DFT results

| Crystal | Symmetry | System | Theory | Remark | Result |
|---|---|---|---|---|---|
| Sr₂Pd₂Zn₃ | C2/m | - | DFT-HSE06 | - | theoretical VBM–CBM gap 0.0 eV |
| Sc₅IrPt₄ | P4/mmm | - | DFT-r2SCAN | - | unit-cell parameter a 3.294 Å; c-axis lattice parameter 16.11 Å; density 11.38 g cm⁻³; average nearest-neighbor distance 2.829 Å; minimum atomic pair distance r_min 2.820 Å |
| ZrTiSe₄ | P2/m | In replacing Ti, 1/4 substitution | rVV10 | - | substitution energy E_sub 2.7 eV |
| K₂Al₂Se₃S | P1 | - | DFT-HSE06 | - | theoretical VBM–CBM gap 3.9 eV |
| NiWO₄ | P2/c | Gd replacing W, 1/4 substitution | DFT-HSE06 | not the ground state; doubtful | net spin magnetization integrated over the cell 12 μ_B |
| MnCo₂Sn | Fm-3m | As replacing Mn, 1/8 substitution | PBEsol+DMFT | - | highest long-lived on-site d-electron moment in the paramagnetic (PM) phase 3.600 μ_B; maximum short-time (τ = 0) d-shell moment 3.740 μ_B |
| TaO₂F | Imma | neutral Ta vacancy defect, 32-atom supercell, referenced to the pure elements | MS-B86bl | doubtful: it includes the strain energy of another functional's geometry | formation energy 14.8 eV |
| BeCu₂I₄(101) surface | I-42m | thickness t = 21.0 Å | HISS+SOC | - | theoretical VBM–CBM gap 4.1 eV |
| RuAuZn₂ | P4/mmm | neutral Au-on-Zn antisite, supercell of 32 atoms | DFT-r2SCAN | - | N(E) within ~0.4 eV of EF 0.396 states/eV per atom |
| Ru3Ir2Co | P-3m1 | (10-10) surface, 9.2 Å film | DFT-r2SCAN | - | average nearest-neighbor distance 2.569 Å; geometric slab thickness excluding atomic radii 8.323 Å; minimum atomic pair distance r_min 2.467 Å |
| Mg₄Ag₃In | P4/mmm | Cd replacing In, 1/4 substitution | r2SCAN+SOC | doubtful: it includes the strain energy of another functional's geometry | substitution energy E_sub 0.0 eV |
| Ag₂Cu | P4/nmm | Pt replacing Ag (13-fold site), 1/16 substitution | SCAN+rVV10 | - | N(E) within ~0.4 eV of EF 0.277 states/eV per atom |
| BaEuH₂Cl₂ | Imma | - | PBEsol+SOC | - | maximum site-projected spin moment 6.615 μ_B; largest single-atom μ_orb (magnitude) 0.090 μ_B; mixing energy relative to EuHCl and BaHCl in the P4/nmm structure 26.63 meV/atom |
| In₃Se₂S₂(001) surface | C2/m | thickness t = 6.6 Å | DFT-r2SCAN | - | surface energy per unit area 0.3 J/m2 |
| V₁₁Fe(001) surface | Immm | thickness t = 18.6 Å | DFT-r2SCAN | - | theoretical VBM–CBM gap 0.0 eV |
| La₃MnGaS₇ | P6₃ | Se replacing S (site 1 of 3), 1/14 substitution | DFT-r2SCAN | not the ground state | substitution energy E_sub 0.5 eV |
| FeNb₂S₆ | C2/m | - | DFT-PBEsol | - | magnetization M 0.2 μB/atom |
| TiIrSi | P31m | neutral Ti vacancy defect, supercell of 27 atoms | PBEsol+DMFT | - | highest long-lived on-site d-electron moment in the paramagnetic (PM) phase 0.126 μ_B; maximum short-time (τ = 0) d-shell moment 1.585 μ_B |
| Cs₂MgBr₂Cl₂ | I4/mmm | - | DFT-PBEsol | - | elastic constant C33 32.06 GPa; elastic constant C44 3.80 GPa; max. Γ phonon freq. (computed cell) 237.1 1/cm; mixing energy relative to Cs₂MgCl₄ and Cs₂MgBr₄ in the I4/mmm structure -13.54 meV/atom; ν_VRH 0.308; longitudinal sound velocity vl (polycrystalline) 2.821 km s⁻¹ |
| ScRhGa₅ | P4/mmm | Ni replacing Rh, 1/4 substitution | DFT-PBEsol | - | N(E) within ~0.4 eV of EF 0.307 states/eV per atom |
| Sr₃Rh₂Zn | R-3c | - | DFT-HSE06 | doubtful: the average over energy may be far from the value at the Fermi level itself, and can even change the other way | N(E) within ~0.4 eV of EF 0.357 states/eV per atom |
| Hf₂Ag₅Au₃ | Amm2 | - | DFT-PBEsol | doubtful: it relaxed to a cell whose proportions differ from the given one's by over 8% | theoretical VBM–CBM gap 0.0 eV |
| LuNiAl2 | Cmcm | (001) surface, 6.8 Å film | r2SCAN+rVV10 | - | work function φ 4.1 eV |
| Hf₃ZrN₄ | P6₃/mmc | - | DFT-r2SCAN | - | unit-cell parameter a 3.186 Å; c-axis lattice parameter 21.21 Å |
| MgCd₂HgTe₄(11-20) surface | P3m1 | thickness t = 11.5 Å | DFT-PBEsol | - | electron affinity χ 4.0 eV |
| NaGeSbO5 | C2/c | Al substituting for Ge, 1 in 6 | r2SCANh | - | theoretical widest gap in the density of states around EF 3.549 eV; theoretical HOMO-LUMO gap 0.293 eV; net spin magnetization integrated over the cell 1 μ_B; maximum site-projected spin moment 0.229 μ_B |
| WMoSe₂Te₂ | Cm | isolated sheet, thickness 1 layer | r2SCAN+D3(BJ) | - | cleaving energy 0.4 J/m2 |
| LaCu₄Ga₆ | P-6m2 | neutral Cu vacancy defect (9-fold site), supercell of 33 atoms | DFT-r2SCAN | - | N(E) within ~0.4 eV of EF 0.324 states/eV per atom |
| BiGaTeO6 | P312 | (11-20) surface, 5.2 Å film | DFT-PBEsol | - | electron affinity χ 5.1 eV |
| Hf₃N₄ | C2/m | Lu replacing Hf (site 2 of 2), 1/12 substitution | DFT-r2SCAN | doubtful: the moment doesn't fit the electron count, so bands are partly filled on this k-mesh | net spin magnetization integrated over the cell 0.624 μ_B; maximum site-projected spin moment 0.073 μ_B |
| Zr₄CuP | P4/mcc | neutral Cu vacancy defect, 24-atom supercell, referenced to the pure elements | MACE-MPA-0 (machine-learned potential) | - | formation energy 1.4 eV |
| InAl3P3As | P1 | Sn substituting for Al (site 2 of 3), 1 in 12 | r2SCAN+D3(BJ)-ATM | doubtful: it includes the strain energy of another functional's geometry | substitution energy E_sub 2.3 eV |